DFT results

formula, system, method, remark, tilt of the tails from the surface normal [degrees]
bare Mo(110), "ordered monolayer of the alcohol C10H5F17O (R-OH → RO* + ½ H2, R = 1H,1H,2H,2H-perfluorodecyl), 2.86 molecules per nm², 1 per cell", rev-vdW-DF2, this kind of calculation missed its lab check; such tilts were far too large, 48
bare rutile TiO2(110), "ordered monolayer of the carboxylic acid C13H23F3O2 (R-COOH → RCOO* + H*, R = 12,12,12-trifluorododecyl, H* on a surface anion), 2.61 molecules per nm², 1 per cell", rev-vdW-DF2, this kind of calculation missed its lab check; sensitive to the slab's thickness; such tilts were far too large, 63
adsorbate-free Cu(110) surface, "ordered monolayer of the thiol C6H6S (R-SH → RS* + ½ H2, R = phenyl), 3.72 molecules per nm², 1 per cell", rev-vdW-DF2, this kind of calculation missed its lab check; without the metal adatoms that real thiolates bind; such tilts were far too large, 59
"4H-SiC(0001), with one OH on each top Si atom", "ordered monolayer of the aminosilane C11H19NSi (O-H* + R-SiMe2(NMe2) → O-SiMe2R* + HNMe2, R = benzyl), 2.44 molecules per nm², 1 per cell", rev-vdW-DF2, this kind of calculation missed its lab check; on the hexagonally stacked one of this polytype's two terraces; such tilts were far too large, 6
pristine ZrN(100), "ordered monolayer of the amine C8H19N (R-NH2 → RNH2*, R = octyl), 3.18 molecules per nm², 1 per cell", rev-vdW-DF2, this kind of calculation missed its lab check; such tilts were far too large, 56
pristine TiN(100), "ordered monolayer of the alcohol C12H26O (R-OH → RO* + ½ H2, R = dodecyl), 3.74 molecules per nm², 1 per cell", rev-vdW-DF2, this kind of calculation missed its lab check; such tilts were far too large, 49
adsorbate-free Ni(111) surface, "ordered monolayer of the thiol C11H25NS (R-SH → RS* + ½ H2, R = 11-aminoundecyl), 3.85 molecules per nm², 1 per cell", rev-vdW-DF2, this kind of calculation missed its lab check; such tilts were far too large, 47